{"formula": "Cu2Cd5", "sg": "P63/mmc", "case": "neutral copper vacancy defect (12-fold site), Cd-rich case, periodic cell with 28 atoms", "xc": "PBE", "formation energy [eV]": 0.33}
{"formula": "Li2In2SeS3", "sg": "C2", "case": "neutral selenium on the sulfur site (site 2 of 2), 48 atoms per supercell, pure elements as reference", "xc": "r²SCAN", "formation energy [eV]": 0.23}
{"formula": "ZnSe (zinc selenide)", "sg": "I-4m2", "case": "neutral selenium vacancy defect, biaxially strained by -1% in the (001) plane, supercell of 32 atoms, selenium-rich", "xc": "PBE", "formation energy [eV]": 3.38}
{"formula": "Zn3S2Se", "sg": "Cm", "case": "neutral sulfur vacancy defect (site 4 of 4), 36 atoms per supercell, pure elements as reference", "xc": "LDA", "remark": "doubtful: it includes the strain energy of another functional's geometry", "formation energy [eV]": 4.93}